DD-PBE0 predicts that BaSrRhH5 (space group Imm2) (-2.4% uniaxial strain along [100]) has a calculated band gap E_g of 0.97 eV. DFT-r2SCAN predicts that Pt3Ni4Cu (space group I4/mmm) (remark: doubtful) has a minimum optical phonon frequency ω_min at the Γ point (imaginary modes negative) of 83.87 cm⁻¹. DFT-HSE06 gives magnesium metasilicate ilmenite (biaxial ε_∥ = -1.5%, (112̄0) plane) a calculated band gap E_g of 8.42 eV. Experiment gives unstrained MgSiO3 (enstatite, Pbca) a band gap of 8.8 eV (300 K, normal-incidence specular reflectance). PBEsol+DMFT predicts that Mg₃Ru₂In₂ (space group R3̄m) has a long-time d-shell moment in the paramagnet (maximum over sites) of 0.089 Bohr magnetons, a highest instantaneous on-site magnetic moment of the d electrons of 1.386 Bohr magnetons and an effective mass enhancement of 1.159. DFT-PBEsol gives Rh₄Co₂In₂BC (space group I4/mmm) an elastic tensor component C13 of 135.6 GPa, an elastic tensor component C33 of 375.8 GPa, an elastic tensor component C44 of 84.95 GPa, a maximum local spin moment of 0.391 Bohr magnetons, a VRH Poisson's ratio of 0.310 and a longitudinal acoustic velocity (polycrystalline average) of 5.897 km/s. r²SCAN0 gives Tl₂HfCl₄Br₂ (space group C2/m) a calculated band gap E_g of 5.66 eV. WC predicts that PtAl₅ (space group P3̄m1) has a density of electronic states g(E) within roughly 0.2 eV on either side of the Fermi level of 0.383 states/eV per atom. PET-OMat-S (machine-learned potential) predicts that MgNiAg4Si2S8 (space group Amm2) has a VRH shear modulus G of 19.06 GPa, a VRH Young's modulus of 51.17 GPa, a VRH Poisson's ratio of 0.342, a longitudinal acoustic velocity (polycrystalline average) of 4.420 km/s, a polycrystalline shear wave velocity of 2.164 km/s and a Debye temperature (elastic) of 261.9 K.